Computed values

Calculations on F trapped at a vacancy of Ru in RuTi (Pm-3m) (F next to 1 Ru and 4 Ti) with RPBE on rescaled r²SCAN geometries (remark: not checked against measurements) yield a binding energy E_b between the vacancy and the F interstitial (zero-point vibrations omitted, positive if binding is favourable) of 3.35 eV and a zero-point-corrected vacancy binding energy E_bind of interstitial F (ZPE from r2SCAN, positive when binding is favorable) of 3.35 eV.
With hybrid DFT (HSE06), we obtain for a Ca-on-Al substitution in α-Al2O3 (charge 0, spin 1/2, about C1 symmetry, nucleus: Al with 6 O at 1.80 to 2.15 Å, 1.86 Å from the atom with the most spin) a ²⁷Al C_Q of -6.51 MHz, a quadrupolar asymmetry parameter η_Q of 0.77, an atomic spin population (Voronoi partitioning) of -0.007 electrons, an atomic s spin population ρ_s (PAW sphere) of -0.003 electrons, a local p-channel spin population (PAW-sphere projection) of -0.004 electrons and an integrated d spin density inside the atomic PAW sphere of -0.001 electrons.
With B3LYP-D4/C-PCM with no outer waters, we obtain for [TiCl3(H2O)3](aq) (octahedral coordination, spin doublet) a distance from the most positive H to its bonded O atom of 0.972 angstrom, a zero-point vibrational energy (ZPVE) of 199.6 kJ mol⁻¹ and a CN of Ti of 6.
With hybrid DFT (HSE06), we obtain for Al on Zn's site next to Cu on Zn's site in wurtzite ZnO (P63mc) (charge +1, spin 1/2, about Cs symmetry, nucleus: O with 1 Cu at 1.93 Å and 3 Zn at 1.97 to 1.99 Å, 1.93 Å from the atom with the most spin, mean of 2 alike) a principal component of A(¹⁷O) with the smallest absolute value of -4.89 MHz, an intermediate-magnitude principal value of the ¹⁷O hyperfine tensor of -5.53 MHz, a largest-magnitude principal value of the ¹⁷O hyperfine tensor of -34.1 MHz and a core-polarization contribution to the ¹⁷O isotropic hyperfine coupling constant of 7.39 MHz.
Calculations on the reaction Ta-N + H2 → Ta-H + H-N of one molecule with one Ta-N bond in vitreous Ta3N5 (attack at the Ta of one TaN6 unit, 2.18 Å bond taken as typical, leaving N shared by 3 Ta at 92° and 95° to this bond) with rev-vdW-DF2 on r²SCAN+rVV10 geometries (remark: not checked against measurements; a learned potential made the glass; the search is unsure in glasses with a metal) yield a reactant complex energy with respect to the isolated molecule and the empty glass of 1.44 eV.
Calculations on a Ga atom (bonded to 3 C, and to N of the surface) of intact adsorbed GaMe3 on distorted, bare (100) slab of cubic TaN (adsorbed at a surface density of 0.65 × 10¹⁴ per cm²) with PBEsol ΔSCF on r²SCAN+rVV10 geometries (remark: not checked against measurements; the thin slab distorts; the surface is metastable, as it has a lower form; the slab is probably too thin, so it may be 0.4 eV off) yield a work-function-corrected Ga 2p3/2 core-level shift relative to Ga bonded to 3 C in gaseous GaMe3 (adsorbate-free surface Φ added) of -2.12 eV.
With transition-state theory on RPBE with r²SCAN+rVV10's prefactor, we obtain for Ti/Ir(111) (single adatom, B step, triangular microfacet) (remark: the same calculation in r2SCAN+rVV10 missed its lab check on barriers; the prefactor is assumed, and may be tenfold off) a frequency per pathway of exchange descent at the step edge at 25 °C of 10 s⁻¹, a frequency per pathway of exchange descent at the step edge at 100 °C of 2100 s⁻¹, a frequency per pathway of exchange descent at the step edge at 250 °C of 940000 s⁻¹ and a frequency per pathway of exchange descent at the step edge at 400 °C of 2.8e+07 s⁻¹.
With r²SCAN molecular dynamics, we obtain for a recoiling S atom in MoS2 (2H phase, Mo coordination 3, 150 atoms, 0 K, r2SCAN+rVV10 a and c, Miller-Bravais recoil direction [-0.18 -0.82 1 0.12], 50° from the nearest bond, impact parameter 0.8 Å relative to the Mo atom 3.9 Å ahead, one trajectory, recoil energy 24.8 eV) a PKA kinetic energy at t = 441.32 fs of 0.15 eV and a PKA kinetic energy at t = 662.51 fs of 0.00 eV.